Calculated properties

tetragonal BTO in P4mm, no. 99, substitutional Mo impurity at the Ba site (Mo$_\text{Ba}$) | r2SCAN (remark: the perfect host is probably unstable at 0 K; the spin is unsure) | N$_{unpaired}$ (q = +1): 3
YAG (yttrium aluminum garnet) in Ia$\bar{3}$d, no. 230, substitutional N impurity at the O site (N$_\text{O}$) | r2SCAN (remark: the spin is unsure) | N$_{unpaired}$ (q = +3): 2
normal spinel magnesium aluminum oxide, substitutional Ti impurity at the Mg site (Ti$_\text{Mg}$) | r2SCAN (remark: the spin is unsure) | N$_{unpaired}$ (q = +2): 0.0 | N$_{unpaired}$ (q = +1): 1 | N$_{unpaired}$ (q = 0): 2 | Ti local moment for q = +1 (PAW sphere): 0.91 μB | Ti local moment for q = 0 (PAW sphere): 1.72 μB
ordered Mg$_{0.25}$Zn$_{0.75}$Se in P$\bar{4}$3m, no. 215, substitutional In impurity at the Zn site (In$_\text{Zn}$), alloy with ordered site occupancies | r2SCAN | N$_{unpaired}$ (q = +1): 0.0 | N$_{unpaired}$ (q = 0): 1
α-gallium(III) oxide, substitutional Re impurity at the Ga site (Re$_\text{Ga}$) | r2SCAN (remark: the spin is unsure) | N$_{unpaired}$ (q = +4): 0.0 | N$_{unpaired}$ (q = +3): 1 | N$_{unpaired}$ (q = +2): 2 | N$_{unpaired}$ (q = +1): 3 | Re local moment for q = +3 (PAW sphere): 0.79 μB | Re local moment for q = +2 (PAW sphere): 1.61 μB
InAl3As4 in P-43m, Co on In's site, an ordered alloy | r2SCAN | N$_{unpaired}$ (q = +1): 1 | N$_{unpaired}$ (q = -1): 3 | Co local moment for q = +1 (PAW sphere): 1.46 μB | Co local moment for q = -1 (PAW sphere): 2.29 μB
alpha-quartz GeO2 in P3121, Ce on Ge's site | r2SCAN | N$_{unpaired}$ (q = +2): 0.0 | N$_{unpaired}$ (q = +1): 1 | N$_{unpaired}$ (q = 0): 0.0 | N$_{unpaired}$ (q = -1): 1 | Ce local moment for q = -1 (PAW sphere): 0.81 μB
Ga7AlAs8 in F-43m, Rh on Al's site, an ordered alloy | r2SCAN (remark: the spin is unsure) | N$_{unpaired}$ (q = +2): 0.0 | N$_{unpaired}$ (q = -2): 2 | Rh local moment for q = -2 (PAW sphere): 0.97 μB
LiNbO3-type lithium tantalate, substitutional Be impurity at the Li site (Be$_\text{Li}$) | r2SCAN | N$_{unpaired}$ (q = +1): 0.0 | N$_{unpaired}$ (q = 0): 1
Ga3AlP4 in P-43m, Co on Ga's site, an ordered alloy | r2SCAN | N$_{unpaired}$ (q = +1): 1 | N$_{unpaired}$ (q = -1): 3 | N$_{unpaired}$ (q = -2): 2 | Co local moment for q = +1 (PAW sphere): 0.92 μB | Co local moment for q = -1 (PAW sphere): 2.17 μB | Co local moment for q = -2 (PAW sphere): 1.70 μB
2H-MoTe2 in P63/mmc, Ge on Mo's site | r2SCAN+rVV10 (remark: the spin is unsure) | N$_{unpaired}$ (q = +2): 0.0 | N$_{unpaired}$ (q = 0): 2 | N$_{unpaired}$ (q = -1): 1 | N$_{unpaired}$ (q = -2): 0.0 | Ge local moment for q = 0 (PAW sphere): 0.01 μB | Ge local moment for q = -1 (PAW sphere): 0.01 μB
ordered Hf$_{0.5}$Zr$_{0.5}$O$_2$ in P2$_1$, no. 4, substitutional Ba impurity at the Zr site (Ba$_\text{Zr}$), alloy with ordered site occupancies | r2SCAN | N$_{unpaired}$ (q = 0): 0.0 | N$_{unpaired}$ (q = -1): 1 | N$_{unpaired}$ (q = -2): 0.0